- KLiO(0 0 1) surface (space group Cmce, No. 64), 12.8 Å slab: GAM conduction band minimum below the vacuum level 2.34 eV
- SnSi3 (space group Pmmn), (100) surface, 10.1 Å film, hydrogen-capped: HSE06 conduction band minimum below the vacuum level 3.32 eV
- SnO2 (space group Pnma), (001) surface, 16.9 Å film: PBEsol+D3 conduction band minimum below the vacuum level 6.51 eV [measured: SnO2 (P42/mnm): electron affinity = 4.5 eV]
- Ra2CaWO6 (space group Fm-3m), (110) surface, 12.0 Å film: r²SCAN conduction band minimum below the vacuum level 2.17 eV
- VSe2H (space group R3m, No. 160), two-dimensional crystal, layer count 2: HSE06+D3(BJ) conduction band minimum below the vacuum level 4.11 eV
- Hf3Se4Te2 (space group C2/m, No. 12), two-dimensional crystal, layer count 2: optB88-vdW conduction band minimum below the vacuum level 5.05 eV
- SrPtO3(11-20) surface (space group R-3, No. 148), 11.1 Å slab: MS1 conduction band minimum below the vacuum level 3.44 eV
- BaSbSe2F (space group P2_1/c, No. 14), two-dimensional crystal, layer count 2: rVV10 conduction band minimum below the vacuum level 4.81 eV
- CdHg2Zn2Te5 (space group C2), (100) surface, 20.0 Å film: vdW-DF3-opt2 conduction band minimum below the vacuum level 4.79 eV
- half-Heusler NbCoGe(1 1 0) surface, 10.0 Å slab: PBEsol conduction band minimum below the vacuum level 4.26 eV
- GaAl2As3(1 1 0) surface (space group Cmc2_1, No. 36), 12.0 Å slab: HLE17 conduction band minimum below the vacuum level 4.41 eV
- K5H4F (space group Immm), (100) surface, 7.8 Å film: r²SCAN conduction band minimum below the vacuum level 0.45 eV
- RbTlS(11-20) surface (space group P3m1, No. 156), 10.7 Å slab: HISS conduction band minimum below the vacuum level 1.97 eV
- YFeF6(1 0 0) surface (space group C2/m, No. 12), 13.1 Å slab: HSE06 conduction band minimum below the vacuum level 7.36 eV
- Ga2Al2NP3(0 1 0) surface (space group Cm, No. 8), 7.3 Å slab: r2SCAN+SOC conduction band minimum below the vacuum level 3.83 eV
- Sr2CuO2Br(11-20) surface (space group R-3m, No. 166), 8.0 Å slab: HSE06 conduction band minimum below the vacuum level 1.39 eV
- ordered AlP0.2Sb0.8(1 0 0) surface (space group I-4, No. 82), 9.5 Å slab: PBEsol conduction band minimum below the vacuum level 4.46 eV
- SrTiSb2(11-20) surface (space group R-3m, No. 166), 4.1 Å slab: WC conduction band minimum below the vacuum level 3.25 eV
- YAlSi(1 1 0) surface (space group I4_1md, No. 109), 4.3 Å slab: LDA conduction band minimum below the vacuum level 4.01 eV
- Cs2KI3(11-20) surface (space group P-3m1, No. 164), 10.5 Å slab: EV93 conduction band minimum below the vacuum level 1.63 eV
- ordered GaTe0.25Se0.25S0.5 (space group Pm, No. 6), two-dimensional crystal, layer count 3: HISS (remark: doubtful) conduction band minimum below the vacuum level 3.48 eV
- InSiTe3, neutral missing tellurium atom in a sheet, cell size N_atoms = 30: r²SCAN (remark: doubtful) conduction band minimum below the vacuum level 4.30 eV
- AgBiSF2(1 0 0) surface (space group Cmcm, No. 63), 7.6 Å slab: HSE06 conduction band minimum below the vacuum level 2.98 eV
- AgBi2O3F(0 1 0) surface (space group P2_1/m, No. 11), 5.3 Å slab: LDA conduction band minimum below the vacuum level 3.48 eV
- Ca2ZnO3(0 1 0) surface (space group Immm, No. 71), 14.0 Å slab: vdW-DF3-opt2 conduction band minimum below the vacuum level 2.22 eV
- calcium diselenite (CaSe2O5) (space group C2/c, No. 15), (0 0 1) slab, 8.0 Å slab: r²SCAN conduction band minimum below the vacuum level 2.52 eV
- ordered ZnS0.25Se0.75(11-20) surface (space group P3m1, No. 156), 3.9 Å slab: PBEsol+D3(BJ) conduction band minimum below the vacuum level 2.97 eV
- ordered MoS0.5Te1.5 (space group Pmn2_1, No. 31), two-dimensional crystal, 1L: HSE06 (remark: doubtful) conduction band minimum below the vacuum level 3.53 eV
- KCaBrI2 (space group P21/m), (010) surface, 4.6 Å film: LDA conduction band minimum below the vacuum level 2.36 eV
- Sr2Sn(0 0 1) surface (space group Pnma, No. 62), 10.0 Å slab: SOGGA conduction band minimum below the vacuum level 2.35 eV
- scheelite-type BaMoO4 (space group I41/a), (001) surface, 6.3 Å film: HISS conduction band minimum below the vacuum level 2.15 eV
- TaS2H (space group R3m), sheet, 2 layers: HSE12 conduction band minimum below the vacuum level 3.76 eV